When tetragonal Sr-Ca-Zn compound Sr<sub>3</sub>CaZn<sub>2</sub>(1 1 0) surface (space group P4/mmm, #123) (5.5 Å film) is calculated with r²SCAN, the mean distance to the nearest neighbour is 3.248 Å, the distance between the film's outermost nuclei is 3.001 Å and the shortest distance between two atoms is 3.131 Å.
When hexagonal Y<sub>3</sub>Ag<sub>3</sub>Si<sub>2</sub>Ge (space group P-62m, #189) is calculated with LAK, the density of states within about 0.4 eV of the Fermi level is 0.153 states/eV per atom.
We ran WC on a Ga-on-Sb substitution in cubic scandium nickel antimonide (ScNi<sub>2</sub>Sb) (space group Fm-3m, #225) (1 in 8) (remark: doubtful: it includes the strain energy of another functional's geometry) and found that its substitution energy is -0.14 eV.
We ran r²SCAN on V substituting for Ti in Cs2TiF6 (space group Fm-3m) (1 in 4) (remark: doubtful: the run may have ended in a false, metastable or unconverged electronic or spin state) and found that its theoretical widest gap near the Fermi level is 3.985 eV and its theoretical gap between filled and empty levels is 0.000 eV.
When a neutral missing Al atom (10-fold site) in orthorhombic Y-Co-Al compound Y<sub>3</sub>Co<sub>2</sub>Al<sub>9</sub> (space group Immm, #71) (28-atom cell, from the pure elements) is calculated with MACE-MPA-0 (machine-learned potential), the defect formation energy is 1.73 eV.
When a N-on-C substitution (site 1 of 3) in monoclinic zirconium carbide (Zr<sub>6</sub>C<sub>5</sub>) (space group C2/m, #12) (1 in 15) is calculated with HSE (remark: doubtful: it includes the strain energy of another functional's geometry), the substitution energy is -1.91 eV.
When cubic PtSbAs(0 0 1) surface (space group P2<sub>1</sub>3, #198) (6.2 Å film) is calculated with GW (G0W0 from r2SCAN), the theoretical smallest direct gap is 0.930 eV.
We ran r²SCAN on a Mg-on-In substitution in rock-salt InN (1 in 16) and found that its lattice constant a is 4.646 Å, its mean distance from the doped site to its 6 nearest neighbours is 2.324 Å and its change in volume per atom is -1.030 %.
We ran GGA-PBEsol on rhombohedral Ag-Cu compound Ag<sub>3</sub>Cu(11-20) surface (space group R-3m, #166) (7.0 Å film) and found that its density of states within about 0.2 eV of the Fermi level is 0.264 states/eV per atom.
When La substituting for Y in YScIn2N4 (space group P21/m) (1 in 4) is calculated with r2SCAN+SOC (remark: doubtful: it includes the strain energy of another functional's geometry), the substitution energy is 1.46 eV.
We ran HSE on Cr2Co2Ni3Pt (space group Fmmm) (remark: doubtful: the cell isn't fully relaxed) and found that its theoretical band gap is 0.00 eV.
When tetragonal La-Ag-Al compound LaAg<sub>6</sub>Al<sub>2</sub> (space group P4/mmm, #123) is calculated with SCAN, the density of states within about 0.4 eV of the Fermi level is 0.403 states/eV per atom.
We ran r²SCAN on As substituting for Ti in Ti2C (space group Fd-3m) (1 in 32) and found that its lattice constant a is 8.633 Å, its mean distance from the doped site to its 3 nearest neighbours is 2.569 Å and its change in volume per atom is 0.470 %.
When the (11-20) surface of BaSiF6 (space group R-3m) (14.4 Å film) is calculated with r2SCAN+SOC, the ionization energy is 9.19 eV.
We ran r2SCANh on iron-site osmium (Os_{Fe}) in Fe4CeB4 (space group No. 86) (6.25% Os doping) and found that its theoretical widest gap near the Fermi level is 0.648 eV and its theoretical gap between filled and empty levels is 0.648 eV.
We ran r2SCAN+rVV10 on a Br-on-O substitution (site 2 of 4) in triclinic indium copper gallium oxide (InCuGa<sub>2</sub>O<sub>4</sub>) (space group P-1, #2) (1 in 16) and found that its density of states within about 0.4 eV of the Fermi level is 0.106 states/eV per atom.
When A15 Nb<sub>3</sub>Al (space group Pm-3n, #223) is calculated with WC, the density of states within about 0.4 eV of the Fermi level is 1.290 states/eV per atom.
We ran r2SCAN+D3(BJ)-ATM on a sheet of HfP2O6F2 (space group P-3m1) (1 layer) and found that its ionization energy is 8.30 eV.
When tetragonal Mg-La-Ce-Sn compound MgLa<sub>3</sub>Ce<sub>3</sub>Sn (space group P-4m2, #115) is calculated with MS0, the largest spin moment on one atom is 1.196 μB.
We ran HSEsol on the (11-20) face of rhombohedral scandium silver carbide (Sc<sub>2</sub>Ag<sub>2</sub>C) (space group R-3m, #166) (9.7 Å film) and found that its density of states within about 0.2 eV of the Fermi level is 0.388 states/eV per atom.
When wolframite-type InVO4 (space group P2/c) is calculated with DSH, the theoretical widest gap near the Fermi level is 3.743 eV and the theoretical gap between filled and empty levels is 3.743 eV.
We ran HSE on a neutral Sb interstitial in In4AsSb3 (space group Pm) (32-atom cell) and found that its theoretical gap between filled and empty levels is 0.000 eV.
When orthorhombic Mg-In-Bi compound Mg<sub>2</sub>InBi (space group Pmmn, #59) is calculated with PBEsol+D3(BJ) (remark: doubtful), the density of states within about 0.2 eV of the Fermi level is 0.420 states/eV per atom.
We ran GGA-PBEsol on trigonal CrMoCN(11-20) surface (space group P3m1, #156) (7.0 Å film) and found that its theoretical band gap is 0.00 eV.